Simulation summary

formula & space group & case & functional & remark & result & measured \\
\hline
Cr1 F6 Na1(011) surface & No. 148 & - & r2SCAN+U & - & surface energy γ 0.12 J/m² & - \\
H1 Li1 O1 & No. 129 & scheme: MBD-FI, parts: layers & HSE06 without dispersion (on r2SCAN+D4's structures) & - & E$_{exf}$ (HSE06, no dispersion) 3.1 meV Å⁻² & - \\
LiB28N28 & P-1 & - & r2SCAN+D4 & - & shear modulus of elasticity 100 GPa; E 245 GPa & - \\
O7 P2 V1 & No. 4 & - & r2SCAN+U & the magnetic order is undecided & largest local moment 0.82 Bohr magnetons; saturation magnetisation μ_0M_s 0.09 T; energy by which FM order is favored over the best competing order 0.0 meV per magnetic atom & - \\
Cs2Ir2Pt2GeSiAs2 & C2 & (010) surface & GGA-PBEsol & - & surface energy γ 0.31 J/m² & - \\
SnGeO4 & Pbcn & gap: HSE06, wavelength: 589, thickness: 500 & an independent-particle absorption spectrum (r2SCAN, shifted to HSE06's gap) & - & calculated offset of the absorption edge above E$_g$ 0.16 eV; real refractive index (589 nm) 1.97; optical birefringence at 589 nm 0.041 & - \\
Cu28Zn12Ga11 & R3m & - & r²SCAN & - & magnetization M 0.00 Bohr magnetons per atom & - \\
HgAl2Te4 & I-42m & - & r²SCAN & - & enthalpy of formation -0.47 eV per atom & - \\
Sc7Hg4B12 & P-6m2 & - & r²SCAN & - & cell volume per atom 13.0 Å³ per atom & - \\
Cu3 Ga3 Ir7 Li3 Sb4 Ti7 & No. 146 & - & r²SCAN & - & ρ 10.41 g/cm^3; decomposition energy (negative if stable) 120 meV/atom; energy of cohesion 5.02 eV per atom & - \\
B14 Cl1 Mg6 O29 P1 & No. 196 & - & HSE & - & calculated smallest direct gap 7.12 eV & - \\
B2 Ge1 Ni6 & No. 71 & interstitial C & r²SCAN & - & single-atom carbon binding energy in the host -1.86 eV; volume occupied by a single inserted C atom 7.5 Å3; net cell magnetic moment change ΔM for one added C atom 0.00 Bohr magnetons & - \\
Sc3TiC2 & P-4m2 & - & r²SCAN & - & shear modulus of elasticity 62 GPa; E 154 GPa & - \\
Ga1 O12 Rh1 W2 Y2(103) surface & No. 4 & on: cation & r²SCAN & - & H$_2$O adsorption energy at a metal or metalloid cation site -1.61 eV; NH$_3$ adsorption energy at a metal or metalloid cation site -2.01 eV; adsorption energy difference (H$_2$O minus NH$_3$) at a metal or metalloid cation site 0.40 eV & - \\
CaSnO3 & Pnma & - & G0W0 with the Bethe-Salpeter equation (from r2SCAN) & estimated for the indirect exciton, with the direct one at 4.67 eV & calculated optical band gap (G0W0-BSE) 4.55 eV & band gap 4.4 eV (orthorhombic perovskite) \\
Ca3TeO6 & P21/c & - & r²SCAN & - & enthalpy of formation -2.62 eV per atom & - \\
PbFe7(SO4)8(OH)7·H2O & P1 & - & r2SCAN+U+rVV10 & - & calculated band gap 1.68 eV & - \\
Pd1 Pt4 Te8 & No. 164 & - & r2SCAN+rVV10 & - & ρ 9.78 g/cm^3; energy of cohesion 4.13 eV per atom; electronic density of states at the Fermi level N(E$_F$) 0.479 per eV per atom & - \\
O6 Pa2 Zn1 & No. 162 & - & r2SCANh & - & calculated smallest direct gap 4.25 eV; ρ 8.20 g/cm^3; decomposition energy (negative if stable) 301 meV/atom & - \\
Cs2 Ge5 La6 Se7(001) surface & No. 1 & - & r²SCAN & - & surface energy γ 0.21 J/m² & - \\
Li1 O2 V1 & No. 12 & - & r2SCAN+U & - & calculated band gap 1.01 eV & - \\
Al2 Ba2 O8 Si2 Te1(10-11) surface & No. 148 & - & r²SCAN & - & surface energy γ 0.79 J/m² & - \\
Sr3Ir5Te13 & C2/m & - & r²SCAN & - & enthalpy of formation -0.73 eV per atom & - \\
Bi1 Cs1 Li2 & No. 194 & - & r2SCAN+rVV10 & - & enthalpy of formation -0.61 eV per atom & - \\